Simulation summary

Formula & Case & Theory & Shortest Hf–O bond length [Å] & Length of the longest hafnium–oxygen bond [Å] & Hf(surface)-F(adsorbate) bond distance [Å] \\
\hline
bare monoclinic HfO2(-111) & surface Hf atom (bonded to 6 O, and to F of the adsorbate; 1.1 Å below the adsorbate-free surface's top heavy atom) beside intact adsorbed CF4, coverage 0.76 per nm² & r2SCAN+rVV10 & 2.01 & 2.23 & 2.62 \\